Crystal & Symmetry & System & Theory & Remark & Formation energy per atom [eV/atom] \\
\hline
bismuth dioxide & I4_1/amd & - & DFT (PBEsol) & - & -1.03 \\
Al3NbO7 & Pnma & - & r2SCAN meta-GGA & - & -2.89 \\
SbVZr & I4/mmm & - & DFT (PBEsol) & - & -0.50 \\
GeIn2Te & I-42d & - & PET-OMat-S (machine-learned potential) & - & -0.16 \\
Cr2Mn3V & P4/mmm & - & MACE-MPA-0 (machine-learned potential) & - & -0.08 \\
AlCo4InTi2 & P4/mmm & - & DFT-LDA & doubtful: it includes the strain energy of another functional's geometry & -0.40 \\
Al2Co2FePtTi2 & P-4m2 & - & MS-B86bl & doubtful & -0.77 \\
Bi2KPb2Rb & P3m1 & - & rev-vdW-DF2 & doubtful: it includes the strain energy of another functional's geometry & -0.25 \\
FePt4PdAs & P4/mmm & - & DFT-LDA & doubtful: it includes the strain energy of another functional's geometry & -0.17 \\
Hg3Pb2S4Se & Imm2 & - & TPSS & doubtful: it includes the strain energy of another functional's geometry & -0.17 \\
Al2Ga5P3Sb4 & R3m & - & SOGGA & - & -0.14 \\
Cu8Si & I4/mmm & - & vdW-DF & doubtful: it includes the strain energy of another functional's geometry & 0.06 \\
AsFe4La2N2P & Amm2 & spins ferromagnetic & r2SCAN meta-GGA & doubtful: it includes the strain energy of another functional's geometry & -0.63 \\
Ag2BaMnS4 & I222 & - & OFR2 & doubtful: it includes the strain energy of another functional's geometry & -0.85 \\
LiNaPb2S3 & Cm & - & HSE06 hybrid DFT & - & -0.86 \\
Be2Hg2MgSe5 & I-4m2 & - & r2SCAN meta-GGA & - & -0.69 \\